Calculated properties

Compound & System & Functional & Remark & Result \\
\hline
amorphous InGaZnO$_4$ (quenching rate = 270 K/ps) containing one interstitial O$_2$ molecule & at a site beside a void where it rests at charge 0 as a triplet O2 molecule, with O bonded to no metal, and O bonded to In at 2.52 Å & HISS & a learned potential made the glass; not checked against measurements, and a related check on crystals missed; one site in one model & effective U of the defect 0.63 eV \\
nitrogen substituting for oxygen in amorphous indium zinc oxide with In:Zn = 1:1 & at an O site originally bonded to In at 2.10 Å, In at 2.14 Å, In at 2.17 Å, In at 2.18 Å & HSE06 (relaxed in HSE06) & a learned potential made the glass; not checked against measurements, and a related check on crystals missed; one site in one model & effective U of the defect -0.95 eV \\
N on O's site in amorphous In-Ga-Zn oxide (In:Ga:Zn = 2:1:1) & at an O site originally bonded to Ga at 1.86 Å, Ga at 1.88 Å, Zn at 2.10 Å, In at 2.14 Å & DD-PBE0 & a learned potential made the glass; not checked against measurements, and a related check on crystals missed; a single hole may be bound too weakly; one site in one model & effective U of the defect -1.10 eV \\
O interstitial in 3:2:1 (In:Ga:Zn) amorphous In-Ga-Zn oxide & at a site where it rests at charge 0 as a peroxide ion, with O bonded to In at 2.35 Å, In at 2.38 Å, In at 2.44 Å, and O bonded to In at 2.13 Å, In at 2.17 Å, In at 2.43 Å & HISS & a learned potential made the glass; not checked against measurements, and a related check on crystals missed; a single hole may be bound too weakly; one site in one model & effective U of the defect 0.21 eV \\
V_C near the interface of SiO$_2$ on the polar faces of 4H-SiC & 0.6 Å into the 4H-SiC from interface 2, the C face, (000-1), of 4H-SiC against SiO2, at a site bonded to 4 Si & DFT-r2SCAN & one site in one model; the defect moves or rebonds away from this site; the same calculation in HSE06 missed its lab check & U_eff (q = +1) 0.65 eV; U_eff (q = 0) 0.88 eV \\
interstitial oxygen near the interface between amorphous SiO$_2$ and the underlying amorphous InGaZnO$_4$ & 0.4 Å into the amorphous InGaZnO4 from interface 2, bonded to 1 O + 1 Si at charge +1, bonded to 1 Si + 1 Zn at charge -2 & HISS & one site in one model; the defect moves or rebonds away from this site; not converged with the cell's size; the same calculation in HSE06 missed its lab check & U_eff (q = -1) -0.72 eV \\
amorphous In$_2$O$_3$ containing one interstitial O$_2$ molecule & at a site beside a void where it rests at charge 0 as a triplet O2 molecule, with O bonded to no metal, and O bonded to In at 2.54 Å & DFT-HSE06 & a learned potential made the glass; not checked against measurements, and a related check on crystals missed; one site in one model & effective U of the defect 0.51 eV \\
interstitial O$_2$ in an amorphous In–Ga–Zn oxide with atomic ratio In:Ga:Zn = 1:2:1 & at a site beside a void where it rests at charge 0 as a triplet O2 molecule, with O bonded to no metal, and O bonded to no metal & HSE06 (relaxed in HSE06) & a learned potential made the glass; not checked against measurements, and a related check on crystals missed; one site in one model & effective U of the defect 0.34 eV \\
HfO$_2$/Si(001) interface with a nearby oxygen vacancy & 6.5 Å into the amorphous HfO2 from interface 1, the upper (001) face of Si against HfO2, at a site bonded to 3 Hf & DFT-r2SCAN & one site in one model; a lower structure may be missing; the same calculation in HSE06 missed its lab check & U_eff (q = +1) 0.54 eV \\
O interstitial in 2:3:1 (In:Ga:Zn) amorphous In-Ga-Zn oxide & at a site where it rests at charge 0 as a peroxide ion, with O bonded to Ga at 1.97 Å, In at 2.33 Å, In at 2.58 Å, and O bonded to In at 2.29 Å, In at 2.43 Å & HSE06 (relaxed in HSE06) & a learned potential made the glass; not checked against measurements, and a related check on crystals missed; one site in one model & effective U of the defect -0.60 eV \\
N on O's site in amorphous In-Ga-Zn oxide (In:Ga:Zn = 5:1:6) & at an O site originally bonded to In at 2.14 Å, In at 2.20 Å, In at 2.21 Å & DD-PBE0 & a learned potential made the glass; not checked against measurements, and a related check on crystals missed; a single hole may be bound too weakly; one site in one model & effective U of the defect -0.60 eV \\
Si vacancy near the interface of HfO2/SiO2 on Si0.75Ge0.25(001) strained to Si & 1.7 Å into the Si0.75Ge0.25 from interface 1, the upper (001) face of Si0.75Ge0.25 against SiO2, at a site bonded to 1 Ge + 3 Si & TASK & one site in one model; a nearby site is lower; a lower state of another sort isn't counted; includes a wider rearrangement of the stack; not converged with the cell's size; the same calculation in HSE06 missed its lab check & U_eff (q = -1) 0.61 eV \\
interstitial O in amorphous In-Ga-O with an In/Ga atomic ratio of 3/1 & at a site where it rests at charge 0 as a peroxide ion, with O bonded to Ga at 2.07 Å, In at 2.25 Å, In at 2.61 Å, and O bonded to In at 2.05 Å, In at 2.19 Å & DD-PBE0 & a learned potential made the glass; not checked against measurements, and a related check on crystals missed; a single hole may be bound too weakly; one site in one model & effective U of the defect -0.31 eV \\
Si dangling bond (backed by three N) near the interface of SiO2 on Si3N4 (model 2) & 2.4 Å into the amorphous Si3N4 from interface 2 & HISS & one site in one model; the same calculation in HSE06 missed its lab check & U_eff (q = 0) 1.64 eV \\
O interstitial in 4:2:3 (In:Ga:Zn) amorphous In-Ga-Zn oxide & at a site where it rests at charge 0 as a peroxide ion, with O bonded to Ga at 1.96 Å, Zn at 2.07 Å, and O bonded to Zn at 2.19 Å, In at 2.29 Å, In at 2.37 Å & DFT-r2SCAN & a learned potential made the glass; not checked against measurements, and a related check on crystals missed; a single hole may be bound too weakly; one site in one model & effective U of the defect -0.35 eV \\
regular arsenic-arsenic bond near the interface of Al$_2$O$_3$ with the arsenic-terminated (001) face of In$_{0.5}$Ga$_{0.5}$As & 1.2 Å into the In0.5Ga0.5As from interface 1, the upper As-terminated (001) face of In0.5Ga0.5As against Al2O3, at a site bonded to 1 As + 1 Ga + 1 In & DFT-HSE06 & one site in one model; this method missed its lab check & U_eff (q = +1) 0.02 eV \\